Formula & Symmetry & Case & Functional & Remark & Result \\
\hline
Cu atom inserted into amorphous HfAl$_{2}$O$_{5}$ & - & +1 charge state, Fermi level at the middle of the gap, averaged over supercells using the most stable site in each & HSE06 on r2SCAN geometries & not checked against measurements; a learned potential made the glass; the glass settled further in some cells & incorporation energy relative to an isolated Cu atom -2.54 eV \\
a-In–Ga–Zn–O with cation ratio In:Ga:Zn = 10:1:1 & - & 6 Zn atoms, defect-free quenched configuration #4 & r2SCAN & such values missed their lab check; a learned potential made the glass & mean absolute C_Q(⁶⁷Zn) (all sites) 19.6 MHz; mean absolute ⁶⁷Zn quadrupolar coupling constant C_Q over the 4 sites coordinated by 4 O atoms 19.6 MHz \\
Σ11 (77-1)/(-5-57)[1-10] asymmetric tilt grain boundary in rock-salt MgO & - & - & HSE06 & from thin grains and few k-points, so it can be tenths of an eV off; the two grains' band edges are offset, which narrows the gap & theoretical E$_{gap}$ 4.06 eV; highest occupied level minus bulk valence band maximum 0.78 eV; lowest unoccupied level relative to the bulk conduction band minimum -1.40 eV \\
F at the asymmetric 31° grain boundary (-5 -3 4)/(-3 2 1) in θ-CuAl2 & - & lowest-energy decoration found, 3.63 solute atoms per nm² & PBEsol + Landauer transport & the same calculation in r2SCAN missed its lab check on pure metals' clean boundaries; the solute changed the boundary's structure; may depend on the cell's size; may not be converged & added area-specific resistance vs. the undoped boundary 0.314 fΩ m²; area-normalized resistance 1.25 fΩ m²; mean electron reflection probability for incidence from the ($\bar{5}$ $\bar{3}$ 4) grain 55.7 %; mean electron reflection probability for incidence from the ($\bar{3}$ 2 1) grain 54.2 %; specific Landauer conductance (per unit area) 0.4411 ×10¹⁵ S/m² \\
the aqueous reaction H2O2 + SiH(OH)2(GeH3) → H2O + SiH(OH)2(OGeH3) & - & undissociated molecules at 1 mol/L in pure water, no explicit solvent & ωB97M-V/C-PCM//B3LYP-D4 & checked against only a few measurements & Gibbs free energy of reaction at 25 °C -472.3 kJ/mol \\
reaction of TaI$_{5}$ with CH$_{3}$OH to form Ta(CH$_{3}$O)I$_{4}$ and HI in the gas phase & - & - & r2SCAN-D4//ωB97X-D3(BJ) & the same calculation in ωB97M-V missed its lab check on activation energies & activation enthalpy ΔH‡ at 298 K for the singlet pathway from isolated reactants -13.5 kJ/mol \\
deposition of solid Ru from gaseous Ru(CH$_{2}$CHCHCH$_{2}$)(CO)$_{3}$ and N$_{2}$H$_{4}$ by Ru(CH$_{2}$CHCHCH$_{2}$)(CO)$_{3}$ + 2 N$_{2}$H$_{4}$ → Ru + 4 HCN + 3 CO + 5 H$_{2}$, with all other species gaseous & - & - & r2SCAN+rVV10//rev-vdW-DF2 & this method missed its lab check, putting depositions too far uphill & electronic reaction energy ΔE$_{r}$ 7.92 eV; free energy of reaction, ΔG$_{r}$, at 200 °C and a partial pressure of 1 bar for each gas 0.45 eV; free energy of reaction, ΔG$_{r}$, at 300 °C and a partial pressure of 1 bar for each gas -0.80 eV; free energy of reaction, ΔG$_{r}$, at 400 °C and a partial pressure of 1 bar for each gas -2.05 eV \\
Si(100)-(2×1) with one OH and one H per dimer, all OH on the same side of the dimer row & - & reaction O-H* + Hf(NEtMe)4 → O-Hf(NEtMe)3* + HNEtMe (first ligand exchange), 1.18 nm² slab cell & HSE06-D3(BJ)//r2SCAN+rVV10 with a ωB97M-V cluster correction & r2SCAN+rVV10 missed its lab check on barriers; no saddle was found; the barrier from the intact adsorbed state is unknown & E$_{a}$,overall incl. desorption (largest energy increase from any state to a later one) 0.70 eV \\
gas-phase dissociative ionization e⁻ + InH3(py) → InH3 + pyridine⁺ + 2 e⁻ & - & py: pyridine & r2SCAN-D4//ωB97X-D3(BJ) & not checked against measurements & reaction threshold energy from thermochemistry at 0 K 9.67 eV \\
gaseous ReO2Me & - & name: methyldioxorhenium & r2SCAN-D4//ωB97X-D3(BJ) & not checked against measurements & adiabatic IP 8.70 eV; vertical first electron affinity 1.35 eV; adiabatic electron affinity (AEA) 1.99 eV; vertical electron detachment energy of the anion 2.22 eV \\
Pca2_1 ZrO$_{2}$ (111) slab in vacuum (2 cation layers) & - & polar axis [001], substitutions of 2 F for one O, 4 per side per 46 Å², surfaces named by the polarization before relaxation & r2SCAN on r2SCAN+rVV10 geometries & not checked against measurements; the film left that phase as it relaxed, and what it became depends on the search; the phase may yet survive in DFT & excess energy normalised to surface area, averaged over both sides, taking the crystal and free HF and H$_{2}$O at 0 K as zero -1.235 J m-2; E$_{form}$ referenced to monoclinic P21/c bulk and free molecular HF and H$_{2}$O at 0 K -831.7 meV per cation; formation energy of the F-substituted slab from the clean slab and HF with loss of H$_{2}$O, per O replaced by 2 F (negative if favourable) -1.760 eV; vacuum level difference between the polar faces (positive minus negative) 0.43 eV \\
CH$_{3}$CHCH on Si-terminated NbSi$_{2}$(10$\bar{1}$2) & - & - & RPBE//rev-vdW-DF2 & the same calculation in rev-vdW-DF2 missed its lab check & formation energy (reference species: CH$_{4}$(g), H$_{2}$(g)) 2.89 eV \\
amorphous InGaZnO4 & - & Zn atom (bonded to 5 O; 3.90 Å from the defect) at an O vacancy (charge 0; the missing O was bonded to 1 In, 1 Ga and 1 Zn; nearest metals Zn at 1.6 Å, Ga at 1.9 Å, In at 1.9 Å, Ga at 2.6 Å and Ga at 3.0 Å) & LAK on r2SCAN geometries & such values missed their lab check; a learned potential made the glass & ⁶⁷Zn NQCC (C_Q) -33.1 MHz \\
beta-gallium(III) oxide & C2/m, monoclinic & nitrogen interstitial (N$_{\mathrm{i}}$), overall spin moment 1 μB when the defect charge is +4, 0 μB when it is +3 & DD-r2SCAN & the same atoms are lower as another defect; such values missed their lab check & structural relaxation energy of the q = +4 state from the atomic positions of the q = +3 state 1.84 eV; dimensionless Huang–Rhys coupling constant S for the defect relaxing in charge state +4 from its charge +3 geometry 45; effective phonon energy ħΩ in charge state +4, along the +4/+3 configuration coordinate 37 meV; structural relaxation energy of the q = +3 state from the atomic positions of the q = +4 state 2.18 eV; dimensionless Huang–Rhys coupling constant S for the defect relaxing in charge state +3 from its charge +4 geometry 43; effective phonon energy ħΩ in charge state +3, along the +4/+3 configuration coordinate 48 meV \\
Ba-doped SrTiO$_{3}$ perovskite (4 Ba replacing Sr per 8 f.u.) & - & one quasi-random cell, (001) film at 0% biaxial strain, space group Cc, pseudocubic axes a ≤ b, single domain at 0 K and fixed strain & PBEsol & the same calculation in r2SCAN+rVV10 missed its lab check; for one orientation of the dopants; seems to include a switch that may be irreversible; the cell is polar, so this may be a frozen ferroelectric's response; r2SCAN+rVV10 missed a lab check of how strain shifts anatase's soft mode; omits the quantum motion that keeps real SrTiO3 non-polar & polarisation response to a 1 MV/cm field normal to the film, in the more polarisable sense 43.01 μC cm⁻²; out-of-plane energy storage density at 1 MV/cm (softer polarity) 3.55 J/cm³ \\
hydrogenated amorphous silicon carbonitride (SiCN:H) with 39% H (modelled as Si36N22C28H54) & - & reaction Si-H + HF → Si-F + H2 of one molecule with one Si-H bond, at one 1.49 Å bond picked for a low transition state, with the attacked Si bonded to 1 H, 2 N and 1 C, and the leaving H to 1 Si & PBE0-D3(BJ) on r2SCAN+rVV10 geometries & the glass is a bond-switching model; the highest of 2 saddles & theoretical E$_{g}$(Γ) at the transition state 4.75 eV \\